Calculated properties

bare RuAl(110), ordered monolayer of the amine C6H7N (R-NH2 → RNH2*, R = phenyl), 3.19 molecules per nm², 2 per cell by r²SCAN+rVV10 on rev-vdW-DF2 geometries (remark: this kind of calculation missed its lab check; r2SCAN+rVV10's magnetism here may be an artefact; such changes were mostly too negative; a ring has leant over, and binds through its carbons) -> ΔWF upon coating -2.01 eV
TiO2(101) (anatase, clean surface), ordered monolayer of the phosphonic acid C6H6F9O3P (R-PO(OH)2 → RPO3H* + H*, R = 1H,1H,2H,2H-perfluorohexyl, H* on a surface anion), molecular coverage 2.07 nm⁻², 2 per periodic cell by optB88-vdW on rev-vdW-DF2 geometries (remark: this kind of calculation missed its lab check; such changes were mostly too negative) -> surface-dipole contribution to the work function change on coating (vacuum-level step, no band bending) -0.15 eV
pristine GaN(10-10), ordered monolayer of the phosphonic acid C10H6F17O3P (R-PO(OH)2 → RPO3H* + H*, R = 1H,1H,2H,2H-perfluorodecyl, H* on a surface anion), molecular coverage 3.04 nm⁻², 1 per periodic cell by r²SCAN+rVV10 on rev-vdW-DF2 geometries (remark: this kind of calculation missed its lab check; such changes were mostly too negative; protons moved, so the layer isn't quite the equation's product) -> surface-dipole contribution to the work function change on coating (vacuum-level step, no band bending) 2.46 eV